Simulation summary

crystal  space group  system  functional  remark  result
a single In adatom at a close-packed step of Pt(100)  -  -  transition-state theory on PBEsol with r2SCAN+rVV10's prefactor  the same calculation in r2SCAN+rVV10 missed its lab check on barriers  rate per path of hopping along the step's foot (25 °C) 260000 s⁻¹; rate per path of hopping along the step's foot (100 °C) 7e+06 s⁻¹; rate per path of hopping along the step's foot (250 °C) 2.9e+08 s⁻¹; rate per path of hopping along the step's foot (400 °C) 2.3e+09 s⁻¹
cubic Sc₂O₃  Ia3̄, No. 206  complex formed by substitutional Zr on the Sc site and substitutional Al on the Sc site (ZrSc–AlSc), lowest-energy structure taken separately for each charge  HSE06 hybrid DFT  the supercell may bias an open shell's anisotropy; not checked against measurements  slope of the formation energy with tensile biaxial strain in the (001) plane (charge 0, minimum over orientations) 60 meV/%; slope of the formation energy with tensile biaxial strain in the (001) plane (charge 0, maximum over orientations) 73 meV/%; slope of the formation energy with tensile strain under uniaxial stress along [110] (charge 0, minimum over orientations) 14 meV/%; slope of the formation energy with tensile strain under uniaxial stress along [110] (charge 0, maximum over orientations) 38 meV/%
reaction Ir(C2H4)2(Cp)* → Ir(C2H4)2* + (Cp)* on Ir(111) precovered with 5.6 CO per nm²  -  cell cross-section 1.61 nm^2  rev-vdW-DF2  this method missed its lab check on clean surfaces' barriers; any barrier to entering the layer is left out; DFT didn't follow the whole path  energy of the transition state relative to the gas-phase reactant -0.18 eV
SiC  F4̄3m, No. 216  interstitial Al at the core of the pure-edge Lomer dislocation with C core atoms, Burgers vector 1/2⟨110⟩, line along ⟨110⟩, glide plane (001), core structure: 5/7 ring, one defect per 12.3 Å of line  HSE06 on r2SCAN geometries  not checked against measurements; the crystal between the cell's cores is strongly sheared  most stable charge state (at the core, Fermi level at mid-gap) 3 e; most stable charge state (in the bulk, Fermi level at mid-gap) 3 e; transition level above the bulk valence band (+3/-1, at the core) 1.37 eV
α-AlF₃  R3̄c, No. 167  Mn at an interstitial site (Mnᵢ), growth conditions chosen to minimise the dopant's formation energy, Mn chemical potential 0 eV referenced to the element  r2SCAN with HSE06 band edges  a lower state may be missing; not checked against measurements  formation energy with Fermi level at valence band top (charge +1) -2.18 eV; formation energy with Fermi level at valence band top (charge 0) 6.90 eV; formation energy with Fermi level at valence band top (charge -2) 25.99 eV
O vacancy with added H near the amorphous HfO₂/amorphous InGaZnO₄ interface  -  z = 0.8 Å into amorphous InGaZnO₄, with z = 0 at interface 1  HISS  one site in one model; includes a wider rearrangement of the stack; the passivant doesn't stay bonded at the defect; not checked against measurements  binding energy (positive if bound) relative to a free H atom (charge +1 before and after) 3.72 eV
single titanium adatom at an A-type step, with its square microfacet, on Mg(0001)  -  -  transition-state theory on r2SCAN+rVV10  this method missed its lab check on barriers; the search for paths was incomplete; the adatom is metastable, as it's lower once it enters or rearranges the surface; a saddle lies slightly off the traced path; only a scale, as the barrier is under 3 kT  rate per path of hopping on the terrace (250 °C) 1.9e+11 s⁻¹; rate per path of hopping on the terrace (400 °C) 3.2e+11 s⁻¹
Si₀.₅Ge₀.₅(100)-p(2×2) (clean, buckled dimers)  -  recoil ejection of Si from the surface, kick along the outward normal to the Si atom, which has 3 Si-Ge and 1 Si-Si bonds to the surface and lies 1.55 Å below the highest atom, 1.22 nm² cell at 0 K, one trajectory after a recoil of 9.686 eV  r2SCAN molecular dynamics  -  force pulling the Si back (at 61.34 fs) 1.63 eV/Å; force pulling the Si back (at 75.01 fs) 1.26 eV/Å; force pulling the Si back (at 94.04 fs) 0.77 eV/Å; force pulling the Si back (at 116.33 fs) 0.39 eV/Å
bixbyite Y₂O₃  -  substitutional Ti on the Y site (TiY), charge +2, spin 1/2, on the Y site with 6 O at a mean 2.28 Å, about C1 symmetry, nucleus: O with 1 Ti at 1.96 Å and 3 Y at 2.39 to 2.53 Å, 2.94 Å from the atom with the most spin  HSE06 hybrid DFT  -  isotropic ¹⁷O hyperfine coupling a -4.66 MHz; axial ¹⁷O hyperfine coupling b (A∥ = a + 2b) -6.45 MHz; quadrupole coupling eQVzz/h of ¹⁷O -0.94 MHz; field-gradient asymmetry η 0.48; net spin on the atom (in its Voronoi cell) 0.036 electrons; net s spin on the atom (in its PAW sphere) 0.001 electrons
gaseous Pt(CO)2(NCMe)  -  name: (acetonitrile)dicarbonylplatinum  ωB97X-D3(BJ)  -  shortest Pt-C distance (center to ligand) 1.901 Å; longest Pt-C distance (center to ligand) 1.974 Å; Pt-N distance 2.133 Å; C-Pt-C angle 107 degrees; smallest C-Pt-N angle 107 degrees; largest C-Pt-N angle 146 degrees
Si  -  complex formed by substitutional In and substitutional In (InSi–InSi), N↑ − N↓ equivalent to 0 μB at q = 0 and 1 μB at q = -1  HSE06 hybrid DFT  -  transition level above valence band (0/-1) 0.80 eV; transition level below conduction band (0/-1) 0.33 eV
Nb  Im3̄m, No. 229  isolated 1.82 nm thick (111) slab, 19 atomic layers thick, [12̄1] transport direction, T = 300 K  PBEsol on rescaled r2SCAN geometries  not checked against measurements; functionals differ widely on its moments  ballistic conductance per width 15.2 G₀/nm; ballistic conductance per cross-sectional area 0.652 ×10¹⁵ S/m²; ratio to the bulk's ballistic conductance per area 0.339; ratio to the bulk's conductivity (at the same constant relaxation time) 0.140